{"formula": "bare Cu(111) vs. methylated amorphous SiO2 standing in for SiOCH, σ(Si-CH3) = 2.8 nm⁻², σ(OH) = 1.4 nm⁻²", "case": "initial uptake of bis(ethylcyclopentadienyl)ruthenium after the inhibitor 1,3-dimethylimidazol-2-ylidene (100 Pa; a full layer wherever it stays), partial pressure of the precursor: 10 Pa", "xc": "transition-state theory on rev-vdW-DF2//r²SCAN+rVV10 (no better than guessing on published processes)", "remark": "this method missed its lab check on sticking probabilities; first steps on ideal surfaces, not a film's selectivity; one patch of a glass that a learned potential made; the slab may have a lower form; this approach missed its lab check on selectivity; uptake on Cu(111) is rough; uptake on SiOCH may be too high", "log10 of the relative uptake rate on Cu(111) versus SiOCH at 250 °C": -5.1, "log10 of the relative uptake rate on Cu(111) versus SiOCH at 350 °C": -4.8}